r2SCAN+rVV10 and r2SCAN run on BiIn2S4 (No. 126) finished: m* (hole polaron) = 3.7 m_e
r2SCAN with HSE06 band edges run on m-ZrO2, tantalum substitutional on zirconium (Ta_Zr) finished: (+/0) charge transition level above the VBM = 4.33 eV
r2SCAN with spin–orbit coupling run on Co2Ni (No. 12) finished: magnetocrystalline anisotropy constant = 0.76 MJ/m³, magnetic anisotropy energy (MAE) = 0.050 meV per magnetic atom, μ₀H_K = 1.2 T, magnetic hardness parameter κ = 0.61, theoretical limit of the magnetic energy product (BH)_max = 504 kJ/m³
r2SCAN with HSE06 band edges run on wurtzite ZnO (P63mc), Re on Zn's site finished: (4+/3+) charge transition level above the VBM = 0.34 eV, (4+/3+) charge transition level below the CBM = 2.18 eV
r2SCAN meta-GGA run on Y2Pt4AuGe3 (No. 115) finished: main component V_zz of the EFG tensor at Au = -15.7 ×10²¹ V/m², EFG asymmetry parameter η at the Au site = 0.00, Au quadrupolar coupling magnitude = 207 MHz, position of the highest-frequency peak in the gold NQR spectrum = 104 MHz
r2SCAN meta-GGA run on Ti4AuSnC2 (No. 187) finished: main component V_zz of the EFG tensor at Au = -38.5 ×10²¹ V/m², EFG asymmetry parameter η at the Au site = 0.00, Au quadrupolar coupling magnitude = 509 MHz, position of the highest-frequency peak in the gold NQR spectrum = 254 MHz
r2SCAN meta-GGA run on Rb4IrF10 (No. 87) finished: Ir quadrupolar coupling magnitude = 540 MHz, position of the highest-frequency peak in the iridium NQR spectrum = 270 MHz
HSE06 hybrid DFT run on Cu2HfTe2Se (No. 12), niobium substitutional on hafnium (Nb_Hf) finished: (0/−) charge transition level above the VBM = 0.74 eV, (0/−) charge transition level below the CBM = 0.15 eV
r2SCAN meta-GGA run on Hf5Co2Pt (No. 140) finished: main component V_zz of the EFG tensor at Pt = 2.92 ×10²¹ V/m², EFG asymmetry parameter η at the Pt site = 0.00
r2SCAN meta-GGA run on LiBa3RuIrO9 (No. 186), 193Ir Mössbauer parameters finished: Ir quadrupole splitting = -0.17 mm/s, main component V_zz of the EFG tensor at Ir = -1.08 ×10²¹ V/m², EFG asymmetry parameter η at the Ir site = 0.00
r2SCAN meta-GGA run on YNb2Ir2 (No. 139), 193Ir Mössbauer parameters finished: Ir quadrupole splitting = -3.01 mm/s, main component V_zz of the EFG tensor at Ir = -19.5 ×10²¹ V/m², EFG asymmetry parameter η at the Ir site = 0.00
r2SCAN meta-GGA run on Ti2MnIr2AuAl2 (No. 115) finished: EFG asymmetry parameter η at the Au site = 0.00, Au quadrupolar coupling magnitude = 56.3 MHz, position of the highest-frequency peak in the gold NQR spectrum = 28.2 MHz
r2SCAN with HSE06 band edges run on Sr6Y2Ga4O15 (No. 5), europium substitutional on yttrium (Eu_Y), optimal growth conditions for forming the defect finished: defect formation energy ΔH_D,q (q = 0, E_F = E_V) = 0.11 eV
HSE06 hybrid DFT run on rhombohedral perovskite LaAlO3, complex of a magnesium substitutional on aluminum and a silicon substitutional on aluminum (Mg_Al–Si_Al) (remark: a level of Mg_Al–Si_Al may be missing) finished: binding energy E_b (energy released on pairing) for (Mg_Al-Si_Al)²⁺ from Mg_Al⁺ + Si_Al⁺ = 0.10 eV, binding energy E_b (energy released on pairing) for (Mg_Al-Si_Al)⁺ from Mg_Al⁰ + Si_Al⁺ = 0.19 eV, binding energy E_b (energy released on pairing) for (Mg_Al-Si_Al)⁰ from Mg_Al⁻ + Si_Al⁺ = 0.29 eV
r2SCAN with HSE06 band edges run on BiSnSbO6 (No. 149), niobium substitutional on tin (Nb_Sn), optimal growth conditions for forming the defect (remark: further charges may be stable) finished: formation energy ΔE_f with the Fermi level at the center of the bandgap = 0.17 eV
r2SCAN+rVV10 run on Ta(110) bonded to γ-LiAlO2-type LiAlO2(100) (remark: this method failed a lab check: a work of adhesion's change between two substrates) finished: interfacial work of separation = 1.64 J m⁻², W_ad (capped at 2γ_metal) = 1.64 J m⁻²